- SiHCl2* ⟶ SiHCl* + Cl* at the Si-terminated (011) facet of IrSi (lattice constants b < a < c): r²SCAN+rVV10//rev-vdW-DF2 (remark: not checked against measurements) reaction energy for separately adsorbed reactants and products -0.44 eV
- amorphous SiO2 with 4.1 × 10¹⁴ Si-CH3 groups/cm², etch step (*O)2Si(CH3)2 + HF(g) + H2O(g) → (*O)SiF(CH3)2 + *OH + H2O(g) (HF breaking the Si-O back bond, with H2O as the proton's relay), Si center, neighbors before reaction O (1.64 Å), O (1.65 Å), C (1.84 Å) and C (1.85 Å), scission of the 1.65 Å bond, 1.45 nm² cell: r²SCAN+rVV10 (remark: not checked against measurements; one patch of a glass that a learned potential made; one site of one small amorphous model) E(separated products) − E(separated reactants) at the best site found -1.26 eV
- elementary step SiHCl* + * → SiCl* + H* on Ru(0001): rev-vdW-DF2 (remark: not checked against measurements) reaction energy for separately adsorbed reactants and products -0.35 eV
- elementary step *Al(CH3CH(CH2)CH3)Cl → *Al(CH3CH(CH2)CH3) + *Cl on the Al termination of RuAl(100): r²SCAN+rVV10//rev-vdW-DF2 (remark: this method puts whole depositions too far uphill) reaction energy for separately adsorbed reactants and products 0.67 eV
- bare Cu(111) surface, reaction AlEt3 → C6H14Al* + H* (by C-H scission; AlEt3 = triethylaluminium), 0.88 nm² surface unit cell: r²SCAN+rVV10 (remark: not checked against measurements) ΔE, separated reactants → adsorbed products, annealed surface -1.15 eV
- the reaction CH3C(CH2)CH3* → CH3C(CH)CH3* + H* on Mo/N-terminated β-Mo2N(001): optB88-vdW//rev-vdW-DF2 (remark: not checked against measurements) reaction energy for separately adsorbed reactants and products 0.09 eV
- a-HfO2 slab with 6.7 surface OH per nm², reaction OH* + pyrrole → NC4H4* + H2O, 1.19 nm² surface unit cell: r²SCAN+rVV10 (remark: not checked against measurements; one patch of a glass that a learned potential made) ΔE_rxn (separated reactants → adsorbed products) -0.44 eV, reaction energy between isolated reactants and isolated products 0.65 eV, reaction energy including product desorption, relative to the separated reactants, with the surface annealed 0.17 eV, by-product desorption energy 1.08 eV
- the reaction C2H5* → C2H4* + H* on N-terminated ε-TaN(10-11): rev-vdW-DF2 (remark: not checked against measurements) reaction energy for separately adsorbed reactants and products -0.78 eV
- the reaction Sc(Me-amd)* → Sc(CH3NC(CH3)NCH2)* + H* on Sc/Si-terminated ScSi(010) (axes c < a < b), Me-amd: N,N'-dimethylacetamidinate: r²SCAN+rVV10//rev-vdW-DF2 (remark: this method puts whole depositions too far uphill; the program warned about an electronic state) reaction energy for separately adsorbed reactants and products 0.11 eV
- the reaction Ir(Me-amd)(CO)2* + O* → Ir(Me-amd)(CO)* + CO2* on Ir(111), Me-amd: N,N'-dimethylacetamidinate: optB88-vdW//rev-vdW-DF2 (remark: this method puts whole depositions too far uphill) reaction energy for separately adsorbed reactants and products 0.39 eV
- elementary step MoOBr3* + * → MoBr3* + O* on Mo(321): optB88-vdW//rev-vdW-DF2 (remark: this method puts whole depositions too far uphill) reaction energy for separately adsorbed reactants and products 0.51 eV
- the reaction CH2N* → CH2* + N* on Si-terminated C49-TiSi2(021) (axes a < c < b): RPBE//rev-vdW-DF2 (remark: not checked against measurements) reaction energy for separately adsorbed reactants and products -0.57 eV